- monoclinic cesium barium cadmium selenide Cs₂BaCd₂Se₄ in #12: GW (G0W0 from r2SCAN) calculated largest energy gap near the Fermi level 2.678 eV, calculated occupied-unoccupied gap 2.678 eV
- elpasolite-type K2LiFeF6 in Fm-3m, O substituting for F, 1 in 24: r2SCAN+rVV10 total spin moment ms of the cell 19 Bohr magnetons, largest local spin magnetic moment μ_spin 4.156 Bohr magnetons
- Ba6Ca2Ru4O17Cl in C2/m: DFT (r2SCAN) a 10.38 Å, lattice constant b 5.785 Å, unit-cell edge length c 14.41 Å
- tetragonal WMo₃Ge₅Si₃ in #99: r2SCAN-L mean density of states in a window of roughly ±0.4 eV centred on EF 0.191 states/eV per atom
- Zr6InAl in Pm-3, neutral In vacancy, 32-atom cell, from the pure elements: PBEsol+D3(BJ) formation enthalpy 4.01 eV
- orthorhombic strontium mercury phosphide Sr₂HgP₂ in #36, Na_Sr (5-fold site), 12.5% Na: hybrid DFT (HSE06) calculated largest energy gap near the Fermi level 1.010 eV, calculated occupied-unoccupied gap 0.000 eV
- rhombohedral YAgSSe in #166: DFT (PBEsol) average volume per atom 22.3 Å³/atom
- tetragonal lithium oxide Li₂O in #136, (0 0 1) slab, 13.8 Å film: HISS calculated Eg^dir 5.156 eV
- monoclinic cobalt indium oxide Co₃In₂O₈ in #12: N12 mean density of states in a window of roughly ±0.4 eV centred on EF 0.612 states/eV per atom, near-EF spin polarization -30.55 %, largest local spin magnetic moment μ_spin 0.310 Bohr magnetons
- trigonal tantalum tungsten vanadium sulfide Ta₂WVS₈ in #156, P_S (site 6 of 8), 1 in 24: rVV10 mean density of states in a window of roughly ±0.4 eV centred on EF 0.540 states/eV per atom, near-EF spin polarization -8.28 %, total spin moment ms of the cell 2.908 Bohr magnetons, largest local spin magnetic moment μ_spin 0.883 Bohr magnetons
- Ti3W4 in Fmm2, (100) surface, 7.9 Å film: HISS electron work function 3.73 eV
- Ru2PtGa3 in P4/mmm: DFT (PBEsol) mean density of states in a window of roughly ±0.4 eV centred on EF 0.500 states/eV per atom
- tetragonal chromium bromide CrBr₂ in #136, (0 0 1) slab, 5.6 Å film: r2SCAN+rVV10 largest local spin magnetic moment μ_spin 3.902 Bohr magnetons
- rhombohedral calcium manganese indium selenide CaMnIn₄Se₈ in #160, As_Se (next to 4 In), 1 in 16: DFT (r2SCAN) energy of substitution 1.37 eV
- hexagonal La-Pt-Ga compound LaPt₂Ga in #194, (11-20) slab, 10.9 Å film: DFT (PBEsol) electron work function 3.73 eV
- hexagonal scandium zirconium oxide Sc₂ZrO in #194, (10-10) slab, 10.9 Å film: hybrid DFT (HSE06) calculated band gap Eg 0.00 eV